First-principles data

crystal & space group & functional & remark & ΔEf [eV/atom] \\
\hline
hexagonal InYGa & P-62m, #189 & PET-OMAD-S (machine-learned potential) & - & -0.57 \\
tetragonal Ca2MgAg4Al3 & P-4m2, #115 & GGA-PBEsol & - & -0.25 \\
monoclinic Ti3Br5Cl & Cm, #8 & rev-vdW-DF2 & doubtful: it relaxed to a cell whose proportions differ from the given one's by over 8% & -1.46 \\
cubic MgScRhZn & F-43m, #216 & BEEF-vdW & doubtful: it includes the strain energy of another functional's geometry & -0.51 \\
hexagonal ZrNiAl & P-62m, #189 & GGA-PBEsol & - & -0.67 \\
tetragonal Zr4Ti4CuAg3 & I4mm, #107 & r²SCAN & - & -0.05 \\
orthorhombic AgGa2AsSeS & C2221, #20 & WC & doubtful: it includes the strain energy of another functional's geometry & -0.38 \\
tetragonal Mg2Rh5AlB2 & P4/mbm, #127 & OFR2 & doubtful: it includes the strain energy of another functional's geometry & -0.71 \\
In2CdGeSe4 & I-42m & r²SCAN & - & -0.43 \\
Mg5Ga4Al4 & I4/m & r²SCAN & - & -0.09 \\
tetragonal Ag5Cu3 & I4mm, #107 & MACE-MPA-0 (machine-learned potential) & - & 0.07 \\
tetragonal SrCa2Pd2 & P4/mbm, #127 & HSE & doubtful: it includes the strain energy of another functional's geometry & -0.60 \\
tetragonal SnCd3Se4 & I-42m, #121 & PET-MAD-S 1.6 (machine-learned potential) & - & -0.57 \\
ScNbGe & P4/nmm & PET-OMAD-S (machine-learned potential) & - & -0.69 \\
tetragonal TiPdNiAu & I-4m2, #119 & r2SCAN+rVV10 & - & -0.47 \\
orthorhombic Ti2Al & Pnma, #62 & HSE & doubtful: it includes the strain energy of another functional's geometry & -0.34 \\
Ba3BiAsS8 & P3m1 & PBEsol+D3(BJ) & - & -1.13 \\
cubic TiV2Mo & Fm-3m, #225 & PET-MAD-S 1.6 (machine-learned potential) & - & -0.07 \\
YCoIr4 & Cmmm & DFT-LDA & doubtful: it includes the strain energy of another functional's geometry & -0.24 \\
tetragonal Co8Au & I4/mmm, #139 & MACE-MPA-0 (machine-learned potential) & - & 0.09 \\
CsTaAsPO8 & Cm & r²SCAN & - & -2.38 \\
rhombohedral In5Te2Se2S & R3m, #160 & SG4 & doubtful: it includes the strain energy of another functional's geometry & -0.34 \\
EuRhAl4SiGe & I4/mmm & r²SCAN & doubtful: it includes the strain energy of another functional's geometry & -0.65 \\
rhombohedral Ti2Pd2Sn & R-3m, #166 & PET-OMat-S (machine-learned potential) & - & -0.53 \\